Calculated properties

Formula, Symmetry, System, Functional, Remark, Result
bixbyite diindium trioxide, -, "chlorine substitutional on oxygen, net charge +1 per defect, number density 1 x 10^20/cm^3, scattering by free charge carriers excluded", HSE06 (partly with r²SCAN force constants) + T-matrix and Boltzmann transport, the same calculation in r2SCAN missed its lab check on dopants that give free carriers; the defect's scattering is probably a little low, lattice thermal conductivity at room temperature with defect scattering from force-constant changes only 11.7 W/(m K)
β-carborundum, -, "magnesium substitutional on carbon, charge state +4, Mg relaxed off-center, resembling an interstitial–vacancy pair, free-carrier scattering neglected", HSE06 (partly with r²SCAN force constants) + T-matrix and Boltzmann transport, "the same calculation in r2SCAN missed its lab check on dopants that give free carriers; the defect's scattering is probably a little low; may not be converged in the phonon mesh; rough, as it's largely extrapolated to long waves; from a small supercell, whose images affect the defect strongly", "k_L (300 K, defect conc. 1e21 cm⁻³) 64.2 W/(m K)"
cubic boron nitride, F-43m, "sodium substitutional on boron, net charge -2 per defect, number density 1 x 10^20/cm^3, scattering by free charge carriers excluded", r²SCAN + T-matrix and Boltzmann transport, this method missed its lab check on dopants that give free carriers; the defect's scattering is probably a little low, 300 K lattice thermal conductivity with phonon MFPs boundary-limited to 20 nm 53.4 W/(m K); 300 K lattice thermal conductivity with phonon MFPs boundary-limited to 100 nm 122 W/(m K); 300 K lattice thermal conductivity with phonon MFPs boundary-limited to 1000 nm 207 W/(m K)
alpha-Ga2O3, R-3c, "Zr on Ga's site, charge +1, no free-carrier scattering, 1e20 defects/cm³", r²SCAN + T-matrix and Boltzmann transport, this method missed its lab check on dopants that give free carriers; the defect's scattering is probably a little low, lattice thermal conductivity perpendicular to the c axis at room temperature 14.9 W/(m K); phonon thermal conductivity parallel to the c-axis at room temperature 15.4 W/(m K)